Relaxed structures from a DFT study of these cases:
- a 2-atom Zn cluster on 4H-SiC(0001), with one H on each top Si atom
- a single Zn adatom on 4H-SiC(0001), with one H on each top Si atom
- a 3-atom Zn cluster on 4H-SiC(0001), with one H on each top Si atom
- a 4-atom Zn cluster on 4H-SiC(0001), with one H on each top Si atom
- a 5-atom Zn cluster on 4H-SiC(0001), with one H on each top Si atom
- a 6-atom Zn cluster on 4H-SiC(0001), with one H on each top Si atom

They can include metastable forms and reference structures, such as a clean host or a free molecule. Learned potentials proposed many of the starting structures, and made any amorphous part.

A slab (C48H24Si48Zn4), relaxed in rev-vdW-DF2 with the first 36 atoms held:
124
Lattice="10.6518 0 0 -5.3259 9.2248 0 0 0 29.3" pbc="T T F"
H 0 0 2
H 5.326 0 2
H 2.663 1.537 2
H 7.989 1.537 2
H 0 3.075 2
H 5.326 3.075 2
H -2.663 4.612 2
H 2.663 4.612 2
H 0 6.15 2
H 5.326 6.15 2
H -2.663 7.687 2
H 2.663 7.687 2
C 0 0 3.098
C 5.326 0 3.098
C 2.663 1.537 3.098
C 7.989 1.537 3.098
C 0 3.075 3.098
C 5.326 3.075 3.098
C -2.663 4.612 3.098
C 2.663 4.612 3.098
C 0 6.15 3.098
C 5.326 6.15 3.098
C -2.663 7.687 3.098
C 2.663 7.687 3.098
Si 3.551 0 3.729
Si 8.876 0 3.729
Si 0.888 1.537 3.729
Si 6.214 1.537 3.729
Si -1.775 3.075 3.729
Si 3.551 3.075 3.729
Si 0.888 4.612 3.729
Si 6.214 4.612 3.729
Si -1.775 6.15 3.729
Si 3.551 6.15 3.729
Si -4.438 7.687 3.729
Si 0.888 7.687 3.729
C 3.551 0 5.624
C 8.877 0 5.624
C 0.888 1.537 5.624
C 6.214 1.537 5.624
C -1.775 3.075 5.624
C 3.551 3.075 5.624
C 0.888 4.612 5.624
C 6.214 4.612 5.624
C -1.775 6.15 5.624
C 3.551 6.15 5.624
C -4.438 7.687 5.624
C 0.888 7.687 5.624
Si 0.001 0 6.26
Si 5.327 0 6.259
Si 2.664 1.537 6.259
Si 7.989 1.537 6.259
Si 0 3.075 6.26
Si 5.326 3.075 6.259
Si -2.663 4.612 6.259
Si 2.663 4.612 6.26
Si 0 6.149 6.26
Si 5.327 6.15 6.26
Si -2.662 7.687 6.259
Si 2.663 7.687 6.26
C 5.327 0 8.149
C 2.664 1.537 8.149
C 7.989 1.537 8.149
C 0 3.075 8.149
C 5.326 3.075 8.149
C -2.663 4.612 8.149
C 2.663 4.612 8.149
C 0 6.149 8.15
C 5.327 6.15 8.149
C -2.663 7.687 8.149
C 0.001 0 8.15
C 2.664 7.687 8.15
Si 1.777 0 8.79
Si 7.102 0 8.789
Si -0.887 1.538 8.79
Si 4.439 1.538 8.789
Si 1.776 3.074 8.79
Si 7.102 3.075 8.789
Si -0.888 4.612 8.79
Si 4.439 4.613 8.789
Si -3.55 6.149 8.79
Si 1.776 6.149 8.79
Si -0.887 7.687 8.789
Si 4.44 7.687 8.79
C 1.777 0 10.689
C 7.102 0 10.69
C -0.887 1.538 10.689
C 4.439 1.539 10.687
C 1.776 3.074 10.688
C 7.102 3.075 10.687
C -0.888 4.612 10.689
C 4.439 4.613 10.686
C -3.55 6.15 10.689
C 1.776 6.148 10.691
C -0.888 7.687 10.688
C 4.44 7.688 10.69
Si 0.002 0.001 11.313
Si 5.325 0 11.309
Si 2.664 1.538 11.315
Si 7.989 1.539 11.313
Si 0.001 3.075 11.315
Si 5.327 3.077 11.311
Si -2.663 4.612 11.315
Si 2.664 4.61 11.312
Si -0.001 6.149 11.313
Si 5.327 6.149 11.315
Si -2.663 7.687 11.315
Si 2.664 7.686 11.308
H 0.003 0.001 12.814
H 2.667 1.539 12.817
H 7.985 1.536 12.816
H 0.002 3.076 12.815
H 5.329 3.079 12.812
H 2.664 4.608 12.814
H 7.985 4.608 12.816
H -0.002 6.148 12.814
H 5.327 6.15 12.816
H -2.665 7.685 12.815
H 2.662 7.689 12.813
H 0.005 9.223 12.811
Zn 1.839 6.321 15.27
Zn 4.219 7.942 15.321
Zn 1.659 9.095 15.255
Zn 4.693 1.64 15.394

A slab (C48H24Si48Zn4), relaxed in PBEsol with the first 36 atoms held:
124
Lattice="10.6518 0 0 -5.3259 9.2248 0 0 0 29.3" pbc="T T F"
H 0 0 2
H 5.326 0 2
H 2.663 1.537 2
H 7.989 1.537 2
H 0 3.075 2
H 5.326 3.075 2
H -2.663 4.612 2
H 2.663 4.612 2
H 0 6.15 2
H 5.326 6.15 2
H -2.663 7.687 2
H 2.663 7.687 2
C 0 0 3.098
C 5.326 0 3.098
C 2.663 1.537 3.098
C 7.989 1.537 3.098
C 0 3.075 3.098
C 5.326 3.075 3.098
C -2.663 4.612 3.098
C 2.663 4.612 3.098
C 0 6.15 3.098
C 5.326 6.15 3.098
C -2.663 7.687 3.098
C 2.663 7.687 3.098
Si 3.551 0 3.729
Si 8.876 0 3.729
Si 0.888 1.537 3.729
Si 6.214 1.537 3.729
Si -1.775 3.075 3.729
Si 3.551 3.075 3.729
Si 0.888 4.612 3.729
Si 6.214 4.612 3.729
Si -1.775 6.15 3.729
Si 3.551 6.15 3.729
Si -4.438 7.687 3.729
Si 0.888 7.687 3.729
C 3.551 0 5.617
C 8.877 0 5.617
C 0.888 1.537 5.617
C 6.214 1.537 5.617
C -1.775 3.075 5.617
C 3.551 3.075 5.617
C 0.888 4.612 5.617
C 6.214 4.612 5.617
C -1.775 6.15 5.617
C 3.551 6.149 5.617
C -4.438 7.687 5.617
C 0.888 7.687 5.617
Si 0 0 6.247
Si 5.326 0 6.246
Si 2.663 1.537 6.247
Si 7.989 1.538 6.247
Si 0 3.075 6.247
Si 5.326 3.075 6.247
Si -2.663 4.612 6.247
Si 2.663 4.612 6.247
Si 0 6.149 6.247
Si 5.326 6.15 6.247
Si -2.663 7.687 6.247
Si 2.663 7.687 6.247
C 0 0 8.132
C 5.326 0 8.13
C 2.663 1.537 8.131
C 7.989 1.538 8.131
C 0 3.075 8.132
C 5.326 3.075 8.131
C -2.663 4.612 8.132
C 2.663 4.612 8.132
C 0 6.149 8.131
C 5.326 6.15 8.132
C -2.663 7.687 8.131
C 2.663 7.687 8.131
Si 1.776 0 8.767
Si 7.102 0 8.764
Si -0.888 1.537 8.767
Si 4.438 1.538 8.764
Si 1.775 3.075 8.767
Si 7.101 3.075 8.767
Si -0.887 4.612 8.767
Si 4.439 4.612 8.767
Si -3.55 6.15 8.767
Si 1.775 6.15 8.767
Si -0.888 7.687 8.764
Si 4.438 7.687 8.767
C 1.776 0 10.661
C 7.102 0 10.656
C -0.887 1.537 10.661
C 4.438 1.538 10.656
C 1.775 3.075 10.66
C 7.101 3.075 10.661
C -0.888 4.612 10.661
C 4.438 4.612 10.66
C -3.551 6.15 10.66
C 1.775 6.15 10.661
C -0.888 7.686 10.656
C 4.438 7.687 10.66
Si 0 0 11.278
Si 5.326 -0.001 11.271
Si 2.664 1.538 11.276
Si 7.989 1.536 11.277
Si 0 3.075 11.278
Si 5.325 3.074 11.276
Si -2.663 4.612 11.278
Si 2.663 4.612 11.278
Si 5.326 6.15 11.278
Si -0.001 6.151 11.277
Si -2.662 7.687 11.277
Si 2.663 7.688 11.277
H -0.001 0 12.781
H 5.326 -0.001 12.78
H 2.675 1.539 12.784
H 7.983 1.529 12.783
H 0 3.075 12.781
H 5.319 3.065 12.783
H -2.663 4.613 12.781
H 2.664 4.612 12.781
H 5.326 6.15 12.781
H -0.005 6.159 12.783
H -2.652 7.687 12.783
H 2.658 7.696 12.783
Zn 4.449 1.367 15.285
Zn 6.743 0.169 15.429
Zn -0.772 8.005 15.426
Zn 5.175 0.218 17.544

A slab (C48H24Si48Zn4), relaxed in rev-vdW-DF2 with the first 36 atoms held:
124
Lattice="10.6518 0 0 -5.3259 9.2248 0 0 0 29.3" pbc="T T F"
H 0 0 2
H 5.326 0 2
H 2.663 1.537 2
H 7.989 1.537 2
H 0 3.075 2
H 5.326 3.075 2
H -2.663 4.612 2
H 2.663 4.612 2
H 0 6.15 2
H 5.326 6.15 2
H -2.663 7.687 2
H 2.663 7.687 2
C 0 0 3.098
C 5.326 0 3.098
C 2.663 1.537 3.098
C 7.989 1.537 3.098
C 0 3.075 3.098
C 5.326 3.075 3.098
C -2.663 4.612 3.098
C 2.663 4.612 3.098
C 0 6.15 3.098
C 5.326 6.15 3.098
C -2.663 7.687 3.098
C 2.663 7.687 3.098
Si 3.551 0 3.729
Si 8.876 0 3.729
Si 0.888 1.537 3.729
Si 6.214 1.537 3.729
Si -1.775 3.075 3.729
Si 3.551 3.075 3.729
Si 0.888 4.612 3.729
Si 6.214 4.612 3.729
Si -1.775 6.15 3.729
Si 3.551 6.15 3.729
Si -4.438 7.687 3.729
Si 0.888 7.687 3.729
C 3.551 0 5.624
C 8.877 0 5.624
C 0.888 1.537 5.624
C 6.214 1.537 5.624
C -1.775 3.075 5.624
C 3.551 3.075 5.624
C 0.888 4.612 5.624
C 6.214 4.612 5.624
C -1.775 6.15 5.624
C 3.551 6.15 5.624
C -4.438 7.687 5.624
C 0.888 7.687 5.624
Si 0 0 6.259
Si 5.326 0 6.259
Si 2.663 1.537 6.259
Si 7.989 1.538 6.259
Si 0 3.075 6.259
Si 5.326 3.075 6.259
Si -2.663 4.612 6.259
Si 2.664 4.612 6.26
Si 0 6.149 6.259
Si 5.326 6.149 6.26
Si -2.663 7.687 6.259
Si 2.663 7.687 6.259
C 0 0 8.15
C 5.326 0 8.149
C 2.663 1.537 8.149
C 7.99 1.538 8.149
C 0.001 3.075 8.15
C 5.327 3.075 8.149
C -2.663 4.612 8.15
C 0.001 6.149 8.149
C -2.663 7.687 8.149
C 2.664 7.687 8.149
C 2.664 4.612 8.15
C 5.326 6.149 8.15
Si 1.776 0 8.79
Si 7.102 0 8.788
Si -0.887 1.537 8.79
Si 4.438 1.538 8.788
Si 1.776 3.075 8.79
Si 7.102 3.075 8.79
Si -0.887 4.612 8.79
Si 4.439 4.612 8.791
Si -3.55 6.15 8.79
Si 1.776 6.149 8.79
Si -0.887 7.687 8.788
Si 4.439 7.687 8.79
C 1.776 0 10.689
C 7.103 0 10.687
C -0.886 1.537 10.689
C 4.438 1.538 10.686
C 1.776 3.075 10.69
C 7.102 3.075 10.689
C -0.887 4.612 10.69
C 4.439 4.612 10.691
C -3.55 6.15 10.69
C 1.776 6.149 10.69
C -0.888 7.686 10.687
C 4.439 7.687 10.69
Si 0.001 0 11.314
Si 5.326 0 11.307
Si 2.664 1.537 11.313
Si 7.99 1.538 11.311
Si 0.001 3.075 11.314
Si 5.327 3.074 11.314
Si -2.662 4.612 11.314
Si 2.663 4.612 11.315
Si 0 6.15 11.312
Si 5.327 6.15 11.315
Si -2.662 7.687 11.313
Si 2.663 7.687 11.313
H 0.001 0.001 12.814
H 5.325 0.003 12.806
H 2.665 1.537 12.813
H 7.991 1.536 12.812
H 0 3.074 12.814
H 5.328 3.065 12.816
H -2.662 4.612 12.815
H 2.662 4.613 12.816
H -0.001 6.151 12.814
H 5.327 6.151 12.815
H -2.661 7.687 12.814
H 2.661 7.689 12.814
Zn 7.021 0.166 15.488
Zn -0.532 7.836 15.617
Zn 4.578 1.331 15.742
Zn 0.311 9.165 17.856

A slab (C48H24Si48Zn5), relaxed in r2SCAN+rVV10 with the first 36 atoms held:
125
Lattice="10.6518 0 0 -5.3259 9.2248 0 0 0 29.3" pbc="T T F"
H 0 0 2
H 5.326 0 2
H 2.663 1.537 2
H 7.989 1.537 2
H 0 3.075 2
H 5.326 3.075 2
H -2.663 4.612 2
H 2.663 4.612 2
H 0 6.15 2
H 5.326 6.15 2
H -2.663 7.687 2
H 2.663 7.687 2
C 0 0 3.098
C 5.326 0 3.098
C 2.663 1.537 3.098
C 7.989 1.537 3.098
C 0 3.075 3.098
C 5.326 3.075 3.098
C -2.663 4.612 3.098
C 2.663 4.612 3.098
C 0 6.15 3.098
C 5.326 6.15 3.098
C -2.663 7.687 3.098
C 2.663 7.687 3.098
Si 3.551 0 3.729
Si 8.876 0 3.729
Si 0.888 1.537 3.729
Si 6.214 1.537 3.729
Si -1.775 3.075 3.729
Si 3.551 3.075 3.729
Si 0.888 4.612 3.729
Si 6.214 4.612 3.729
Si -1.775 6.15 3.729
Si 3.551 6.15 3.729
Si -4.438 7.687 3.729
Si 0.888 7.687 3.729
C 8.877 -0.001 5.617
C 0.888 1.536 5.617
C 6.213 1.537 5.617
C -1.775 3.074 5.616
C 3.55 3.074 5.616
C 0.888 4.612 5.617
C 6.213 4.612 5.617
C -1.775 6.149 5.617
C 3.551 6.15 5.617
C -4.438 7.686 5.617
C 0.888 7.687 5.617
C -1.775 9.224 5.617
Si 2.663 1.536 6.245
Si 7.988 1.536 6.245
Si 0 3.073 6.244
Si 5.325 3.074 6.244
Si 2.663 4.611 6.245
Si 7.988 4.611 6.244
Si 0 6.149 6.245
Si 5.325 6.148 6.245
Si -2.663 7.686 6.245
Si 2.662 7.686 6.245
Si -0.001 9.223 6.245
Si 5.326 9.223 6.245
C 2.662 1.535 8.128
C 7.988 1.535 8.128
C -0.001 3.073 8.127
C 5.324 3.073 8.127
C 2.662 4.611 8.128
C 7.988 4.611 8.127
C -0.001 6.148 8.127
C 5.325 6.148 8.13
C -2.664 7.685 8.129
C 2.662 7.685 8.129
C -0.001 9.222 8.128
C 5.325 9.222 8.129
Si 4.438 1.535 8.763
Si 9.763 1.535 8.762
Si 1.774 3.072 8.762
Si 7.099 3.073 8.76
Si -0.888 4.61 8.761
Si 4.436 4.609 8.763
Si 1.773 6.147 8.763
Si 7.101 6.147 8.763
Si -0.889 7.685 8.764
Si 4.436 7.684 8.763
Si -3.551 9.222 8.764
Si 1.774 9.222 8.763
C 7.098 3.074 10.649
C 4.438 1.535 10.654
C 9.761 1.536 10.655
C 1.773 3.071 10.652
C -0.887 4.611 10.651
C 4.435 4.61 10.656
C -3.55 6.147 10.656
C 1.773 6.147 10.655
C -0.887 7.685 10.656
C 4.437 7.685 10.658
C -3.551 9.223 10.658
C 1.774 9.222 10.655
Si 10.65 0 11.263
Si 2.664 1.537 11.27
Si 7.984 1.539 11.267
Si -0.001 3.074 11.271
Si 5.325 3.073 11.273
Si -2.66 4.608 11.266
Si 2.658 4.609 11.27
Si -0.001 6.147 11.274
Si 5.327 6.146 11.265
Si -2.661 7.685 11.275
Si 2.66 7.685 11.274
Si 0 9.223 11.274
H 5.327 0 12.764
H 2.658 1.539 12.763
H 7.985 1.543 12.76
H -0.003 3.07 12.763
H 5.327 3.077 12.764
H -2.66 4.605 12.759
H 2.659 4.604 12.764
H -0.002 6.145 12.764
H 5.332 6.15 12.767
H -2.663 7.685 12.766
H 2.665 7.685 12.767
H 5.323 9.223 12.767
Zn 5.672 7.744 14.944
Zn 0.941 1.05 15.01
Zn 4.011 5.645 15.023
Zn 9.02 0.363 15.067
Zn 6.651 5.322 15.082

A slab (C48H24Si48Zn5), relaxed in r2SCAN+rVV10 with the first 36 atoms held:
125
Lattice="10.6518 0 0 -5.3259 9.2248 0 0 0 29.3" pbc="T T F"
H 0 0 2
H 5.326 0 2
H 2.663 1.537 2
H 7.989 1.537 2
H 0 3.075 2
H 5.326 3.075 2
H -2.663 4.612 2
H 2.663 4.612 2
H 0 6.15 2
H 5.326 6.15 2
H -2.663 7.687 2
H 2.663 7.687 2
C 0 0 3.098
C 5.326 0 3.098
C 2.663 1.537 3.098
C 7.989 1.537 3.098
C 0 3.075 3.098
C 5.326 3.075 3.098
C -2.663 4.612 3.098
C 2.663 4.612 3.098
C 0 6.15 3.098
C 5.326 6.15 3.098
C -2.663 7.687 3.098
C 2.663 7.687 3.098
Si 3.551 0 3.729
Si 8.876 0 3.729
Si 0.888 1.537 3.729
Si 6.214 1.537 3.729
Si -1.775 3.075 3.729
Si 3.551 3.075 3.729
Si 0.888 4.612 3.729
Si 6.214 4.612 3.729
Si -1.775 6.15 3.729
Si 3.551 6.15 3.729
Si -4.438 7.687 3.729
Si 0.888 7.687 3.729
C 3.55 -0.001 5.617
C 8.876 -0.001 5.617
C 0.887 1.537 5.617
C 6.213 1.537 5.617
C -1.775 3.074 5.617
C 3.551 3.074 5.617
C 0.888 4.612 5.617
C 6.214 4.612 5.617
C -1.775 6.149 5.617
C 3.551 6.149 5.617
C -4.438 7.687 5.617
C 0.888 7.686 5.617
Si 2.662 1.536 6.245
Si 7.988 1.536 6.244
Si 0 3.074 6.244
Si 5.326 3.074 6.245
Si 2.663 4.611 6.244
Si 7.989 4.611 6.245
Si 0 6.149 6.245
Si 5.326 6.149 6.245
Si -2.663 7.686 6.245
Si 2.663 7.686 6.245
Si -0.001 9.223 6.245
Si 5.325 9.223 6.244
C 2.662 1.535 8.128
C 7.987 1.535 8.127
C 0 3.073 8.127
C 5.325 3.072 8.128
C 2.663 4.61 8.127
C 7.988 4.61 8.129
C 0 6.148 8.129
C 5.325 6.148 8.128
C -2.664 7.685 8.129
C 2.663 7.685 8.128
C -0.001 9.223 8.128
C 5.325 9.223 8.128
Si 4.437 1.534 8.763
Si 9.762 1.535 8.76
Si 1.775 3.072 8.762
Si 7.099 3.071 8.762
Si -0.888 4.61 8.762
Si 4.437 4.609 8.763
Si 1.775 6.147 8.763
Si 7.1 6.147 8.761
Si -0.889 7.685 8.763
Si 4.437 7.685 8.762
Si -3.552 9.223 8.762
Si 1.774 9.222 8.763
C 9.762 1.537 10.649
C 1.772 0 10.655
C 4.436 1.534 10.655
C 1.776 3.073 10.652
C 7.099 3.071 10.656
C -0.885 4.609 10.656
C 4.437 4.609 10.654
C 1.778 6.148 10.654
C 7.099 6.146 10.656
C -0.888 7.687 10.658
C 4.437 7.686 10.654
C 1.775 9.222 10.654
Si 5.327 0.001 11.273
Si 10.647 0.002 11.268
Si 2.662 1.537 11.274
Si 7.99 1.534 11.271
Si 0.003 3.07 11.27
Si 5.323 3.072 11.273
Si -2.662 4.609 11.259
Si 2.663 4.61 11.274
Si 0.003 6.149 11.268
Si 5.322 6.147 11.269
Si -2.666 7.687 11.261
Si 2.663 7.686 11.274
H -0.003 0.006 12.761
H 5.324 -0.001 12.767
H 2.658 1.532 12.766
H 7.99 1.537 12.763
H 0.002 3.069 12.762
H 5.327 3.071 12.765
H -2.659 4.614 12.762
H 2.661 4.61 12.764
H 0.002 6.148 12.763
H 5.33 6.147 12.763
H -2.667 7.682 12.764
H 2.662 7.686 12.764
Zn -3.388 6.06 14.919
Zn 7.285 3.44 15.018
Zn -0.996 4.634 15.015
Zn -1.322 7.848 14.971
Zn -3.845 8.641 15.074

A slab (C48H24Si48Zn5), relaxed in r2SCAN+rVV10 with the first 36 atoms held:
125
Lattice="10.6518 0 0 -5.3259 9.2248 0 0 0 29.3" pbc="T T F"
H 0 0 2
H 5.326 0 2
H 2.663 1.537 2
H 7.989 1.537 2
H 0 3.075 2
H 5.326 3.075 2
H -2.663 4.612 2
H 2.663 4.612 2
H 0 6.15 2
H 5.326 6.15 2
H -2.663 7.687 2
H 2.663 7.687 2
C 0 0 3.098
C 5.326 0 3.098
C 2.663 1.537 3.098
C 7.989 1.537 3.098
C 0 3.075 3.098
C 5.326 3.075 3.098
C -2.663 4.612 3.098
C 2.663 4.612 3.098
C 0 6.15 3.098
C 5.326 6.15 3.098
C -2.663 7.687 3.098
C 2.663 7.687 3.098
Si 3.551 0 3.729
Si 8.876 0 3.729
Si 0.888 1.537 3.729
Si 6.214 1.537 3.729
Si -1.775 3.075 3.729
Si 3.551 3.075 3.729
Si 0.888 4.612 3.729
Si 6.214 4.612 3.729
Si -1.775 6.15 3.729
Si 3.551 6.15 3.729
Si -4.438 7.687 3.729
Si 0.888 7.687 3.729
C 3.55 -0.001 5.616
C 8.876 0 5.617
C 0.887 1.537 5.616
C 6.213 1.536 5.616
C -1.775 3.074 5.616
C 3.551 3.074 5.616
C 0.889 4.611 5.616
C 6.214 4.611 5.616
C -1.775 6.149 5.616
C 3.551 6.149 5.617
C 0.888 7.687 5.616
C 6.213 7.687 5.616
Si 10.651 -0.001 6.245
Si 2.663 1.536 6.245
Si 7.988 1.537 6.245
Si 0 3.074 6.245
Si 5.326 3.073 6.245
Si -2.663 4.611 6.244
Si 2.664 4.611 6.245
Si 0 6.148 6.244
Si 5.326 6.148 6.245
Si -2.664 7.686 6.244
Si 2.663 7.686 6.245
Si -0.001 9.223 6.244
C 2.662 1.536 8.128
C 7.988 1.535 8.129
C 0 3.073 8.127
C 5.325 3.072 8.128
C 2.664 4.61 8.128
C 7.988 4.609 8.127
C 0 6.148 8.125
C 5.325 6.148 8.128
C -2.665 7.685 8.127
C 2.662 7.686 8.128
C -0.001 9.222 8.127
C 5.324 9.223 8.128
Si 4.437 1.534 8.763
Si 9.763 1.536 8.763
Si 1.775 3.073 8.763
Si 7.1 3.072 8.764
Si -0.889 4.61 8.761
Si 4.439 4.609 8.764
Si 1.775 6.147 8.761
Si 7.1 6.146 8.761
Si -0.889 7.684 8.759
Si 4.437 7.684 8.763
Si -3.552 9.222 8.762
Si 1.773 9.222 8.764
C -0.889 7.687 10.648
C 4.438 1.535 10.655
C 9.764 1.536 10.655
C 1.775 3.073 10.655
C 7.101 3.072 10.656
C -0.888 4.609 10.651
C 4.438 4.61 10.657
C 1.776 6.148 10.651
C 7.101 6.148 10.653
C 4.437 7.686 10.655
C -3.551 9.223 10.654
C 1.774 9.223 10.656
Si 2.663 1.536 11.269
Si 7.989 1.536 11.274
Si 0 3.075 11.271
Si 5.326 3.073 11.273
Si -2.662 4.611 11.27
Si 2.662 4.612 11.273
Si 0 6.149 11.262
Si 5.326 6.149 11.271
Si -2.662 7.685 11.264
Si 2.662 7.685 11.271
Si -0.002 9.222 11.271
Si 5.325 9.224 11.27
H 0.004 -0.001 12.762
H 2.66 1.531 12.763
H 7.99 1.535 12.763
H -0.001 3.077 12.763
H 5.325 3.071 12.762
H -2.658 4.613 12.761
H 2.655 4.614 12.763
H -0.002 6.15 12.751
H 5.329 6.153 12.762
H -2.656 7.681 12.759
H 2.659 7.682 12.763
H -0.007 9.217 12.763
Zn -3.372 9.046 15.146
Zn -0.362 4.953 15.449
Zn 1.143 7.014 15.48
Zn -1.41 7.319 15.528
Zn -0.196 6.38 17.613

A slab (C48H24Si48Zn5), relaxed in r2SCAN+rVV10 with the first 36 atoms held:
125
Lattice="10.6518 0 0 -5.3259 9.2248 0 0 0 29.3" pbc="T T F"
H 0 0 2
H 5.326 0 2
H 2.663 1.537 2
H 7.989 1.537 2
H 0 3.075 2
H 5.326 3.075 2
H -2.663 4.612 2
H 2.663 4.612 2
H 0 6.15 2
H 5.326 6.15 2
H -2.663 7.687 2
H 2.663 7.687 2
C 0 0 3.098
C 5.326 0 3.098
C 2.663 1.537 3.098
C 7.989 1.537 3.098
C 0 3.075 3.098
C 5.326 3.075 3.098
C -2.663 4.612 3.098
C 2.663 4.612 3.098
C 0 6.15 3.098
C 5.326 6.15 3.098
C -2.663 7.687 3.098
C 2.663 7.687 3.098
Si 3.551 0 3.729
Si 8.876 0 3.729
Si 0.888 1.537 3.729
Si 6.214 1.537 3.729
Si -1.775 3.075 3.729
Si 3.551 3.075 3.729
Si 0.888 4.612 3.729
Si 6.214 4.612 3.729
Si -1.775 6.15 3.729
Si 3.551 6.15 3.729
Si -4.438 7.687 3.729
Si 0.888 7.687 3.729
C 3.551 0 5.617
C 8.877 -0.001 5.617
C 0.888 1.537 5.617
C 6.214 1.537 5.617
C -1.775 3.074 5.617
C 3.551 3.074 5.617
C 0.887 4.612 5.617
C 6.214 4.611 5.616
C -1.775 6.149 5.617
C 3.551 6.149 5.617
C -4.438 7.687 5.617
C 0.888 7.687 5.617
Si 2.663 1.536 6.245
Si 7.988 1.536 6.245
Si 0 3.074 6.245
Si 5.325 3.073 6.245
Si 2.662 4.611 6.245
Si 7.988 4.611 6.245
Si 0 6.149 6.245
Si 5.326 6.148 6.244
Si -2.663 7.686 6.245
Si 2.663 7.686 6.245
Si -5.326 9.223 6.245
Si -0.001 9.223 6.245
C 2.662 1.536 8.13
C 7.988 1.535 8.128
C -0.001 3.073 8.128
C 5.325 3.073 8.129
C 2.662 4.61 8.128
C 7.988 4.61 8.128
C -0.001 6.148 8.129
C 5.326 6.147 8.126
C -2.664 7.685 8.129
C 2.663 7.685 8.128
C -0.001 9.223 8.129
C 5.325 9.223 8.127
Si 4.437 1.535 8.764
Si 9.763 1.536 8.762
Si 1.774 3.073 8.764
Si 7.1 3.072 8.764
Si -0.889 4.61 8.764
Si 4.437 4.61 8.763
Si 1.774 6.147 8.763
Si 7.1 6.146 8.763
Si -0.889 7.684 8.762
Si 4.438 7.684 8.76
Si -3.552 9.222 8.763
Si 1.775 9.222 8.763
C 4.44 7.685 10.649
C 1.773 0 10.656
C 4.439 1.536 10.659
C 9.763 1.537 10.653
C 1.773 3.075 10.655
C 7.1 3.071 10.655
C -0.89 4.609 10.655
C 4.436 4.61 10.654
C 1.775 6.148 10.655
C 7.1 6.145 10.656
C -0.889 7.683 10.657
C 1.777 9.222 10.656
Si 10.647 0 11.27
Si 2.661 1.539 11.272
Si 7.99 1.536 11.275
Si -0.001 3.073 11.275
Si 5.327 3.077 11.273
Si 2.663 4.612 11.275
Si 7.989 4.607 11.273
Si 0 6.145 11.272
Si 5.323 6.149 11.271
Si -2.667 7.686 11.261
Si 2.667 7.684 11.268
Si 0.001 9.222 11.262
H 10.645 -0.001 12.762
H 2.662 1.538 12.766
H 7.987 1.53 12.766
H -0.001 3.071 12.765
H 5.328 3.073 12.767
H 2.664 4.612 12.765
H 7.985 4.61 12.766
H -0.004 6.151 12.765
H 5.325 6.151 12.763
H -2.664 7.69 12.763
H 2.67 7.688 12.761
H 0 9.216 12.766
Zn -1.112 7.922 14.938
Zn 4.95 1.303 15
Zn -3.274 6.439 15.019
Zn -3.604 9.083 15.036
Zn 1.43 8.571 15.083

A slab (C48H24Si48Zn5), relaxed in r2SCAN+rVV10 with the first 36 atoms held:
125
Lattice="10.6518 0 0 -5.3259 9.2248 0 0 0 29.3" pbc="T T F"
H 0 0 2
H 5.326 0 2
H 2.663 1.537 2
H 7.989 1.537 2
H 0 3.075 2
H 5.326 3.075 2
H -2.663 4.612 2
H 2.663 4.612 2
H 0 6.15 2
H 5.326 6.15 2
H -2.663 7.687 2
H 2.663 7.687 2
C 0 0 3.098
C 5.326 0 3.098
C 2.663 1.537 3.098
C 7.989 1.537 3.098
C 0 3.075 3.098
C 5.326 3.075 3.098
C -2.663 4.612 3.098
C 2.663 4.612 3.098
C 0 6.15 3.098
C 5.326 6.15 3.098
C -2.663 7.687 3.098
C 2.663 7.687 3.098
Si 3.551 0 3.729
Si 8.876 0 3.729
Si 0.888 1.537 3.729
Si 6.214 1.537 3.729
Si -1.775 3.075 3.729
Si 3.551 3.075 3.729
Si 0.888 4.612 3.729
Si 6.214 4.612 3.729
Si -1.775 6.15 3.729
Si 3.551 6.15 3.729
Si -4.438 7.687 3.729
Si 0.888 7.687 3.729
C 3.551 0 5.617
C 8.877 0 5.617
C 0.888 1.537 5.617
C 6.214 1.538 5.617
C -1.775 3.075 5.617
C 3.551 3.075 5.617
C 0.888 4.613 5.617
C 6.214 4.612 5.617
C -1.775 6.15 5.617
C 3.551 6.15 5.617
C -4.438 7.687 5.617
C 0.888 7.687 5.617
Si 0.001 0 6.245
Si 5.327 0.001 6.245
Si 2.664 1.538 6.245
Si 7.989 1.538 6.245
Si 0.001 3.075 6.245
Si 5.326 3.075 6.245
Si -2.662 4.613 6.246
Si 2.664 4.613 6.245
Si 0.001 6.15 6.246
Si 5.326 6.15 6.245
Si -2.662 7.688 6.246
Si 2.663 7.688 6.245
C 0.001 0 8.129
C 5.327 0.001 8.128
C 2.663 1.538 8.128
C 7.989 1.539 8.128
C 0.001 3.076 8.128
C 5.327 3.076 8.129
C -2.662 4.613 8.13
C 2.663 4.614 8.128
C 0 6.151 8.13
C 5.327 6.15 8.13
C -2.662 7.688 8.13
C 2.663 7.688 8.128
Si 1.776 0.002 8.763
Si 7.103 0.002 8.763
Si -0.887 1.539 8.762
Si 4.439 1.539 8.762
Si 1.777 3.076 8.763
Si 7.102 3.075 8.763
Si -0.886 4.613 8.764
Si 4.438 4.613 8.764
Si -3.55 6.151 8.763
Si 1.777 6.151 8.764
Si -0.886 7.689 8.764
Si 4.438 7.689 8.764
C 1.775 0.002 10.657
C 7.103 0.001 10.653
C -0.888 1.54 10.652
C 4.438 1.538 10.652
C 1.777 3.076 10.654
C 7.101 3.075 10.657
C -0.886 4.613 10.659
C 4.438 4.614 10.656
C -3.55 6.151 10.659
C 1.777 6.151 10.656
C -0.886 7.689 10.658
C 4.438 7.689 10.656
Si -0.003 0.003 11.27
Si 5.329 0.004 11.272
Si 2.664 1.54 11.274
Si 7.99 1.537 11.273
Si 0.003 3.072 11.273
Si 5.324 3.074 11.272
Si -2.662 4.611 11.266
Si 2.663 4.613 11.275
Si 0.003 6.151 11.273
Si 5.323 6.151 11.272
Si -2.662 7.69 11.266
Si 2.663 7.689 11.274
H 0 0.006 12.764
H 5.331 0.008 12.762
H 2.664 1.537 12.765
H 7.987 1.538 12.765
H 0.004 3.07 12.764
H 5.325 3.069 12.763
H -2.661 4.613 12.769
H 2.662 4.613 12.765
H 0.002 6.151 12.768
H 5.33 6.151 12.766
H -2.658 7.689 12.769
H 2.662 7.691 12.765
Zn -3.488 6.114 14.934
Zn -1.154 4.656 15.015
Zn 7.108 3.491 15.114
Zn -1.251 7.757 15.062
Zn -3.72 8.728 15.085
